Crystal	Space group	Theory	G [GPa]	Young's modulus [GPa]
Ta3Se2	I4/mmm	r2SCAN+rVV10	46	116
Ag3PTe4	Pmn21	r2SCAN+rVV10	12	33
Y2MoO6	P42/mnm	r2SCAN	69	184
spinel magnesium chromite	-	PBEsol	57	155
KPF6	R-3	r2SCAN	11	29
Ti2NiO5	Cmcm, No. 63	r2SCAN	74	196
GaNb4C2	P6_3/mmc, No. 194	r2SCAN	116	293
LiCl·H2O	Cmcm, No. 63	r2SCAN+rVV10	18	45
TaZrN3	Pnma, No. 62	r2SCAN	127	328
Zr5Sn3O	P63/mcm	PBEsol	72	183
SrMgH4	Cmc21	r2SCAN	29	70
LiVH2P2O8	P2_12_12, No. 18	r2SCAN+U+rVV10	42	104